{"formula": "gaseous Ir(SiH3)(CO)⁺", "case": "rearranged, cation of: carbonyl(silyl)iridium", "xc": "ωB97M-V//ωB97X-D3(BJ)", "ground-state spin multiplicity": 2}
{"formula": "gaseous MoCl3(NH2)2", "xc": "ωB97M-V//PBE0-D3(BJ)", "ground-state spin multiplicity": 2}
{"formula": "gaseous V(SH)4", "xc": "ωB97M-V//PBE0-D3(BJ)", "ground-state spin multiplicity": 2}
{"formula": "gaseous WF3Cl2⁺", "case": "cation of: dichlorotrifluorotungsten", "xc": "ωB97M-V//ωB97X-D3(BJ)", "ground-state spin multiplicity": 1}
{"formula": "gaseous HfI3⁺", "case": "cation of: hafnium triiodide", "xc": "ωB97M-V//ωB97X-D3(BJ)", "ground-state spin multiplicity": 1}
{"formula": "gaseous Bi(NMe2)", "xc": "ωB97M-V//PBE0-D3(BJ)", "remark": "a ground state's spin is unsure", "ground-state spin multiplicity": 3}
{"formula": "gaseous IrCp(N2)⁺", "case": "cation of: (cyclopentadienyl)(dinitrogen)iridium", "xc": "ωB97M-V//ωB97X-D3(BJ)", "ground-state spin multiplicity": 2}
{"formula": "gaseous Nb(OH)3⁻", "case": "anion of: trihydroxoniobium", "xc": "ωB97M-V//ωB97X-D3(BJ)", "ground-state spin multiplicity": 2}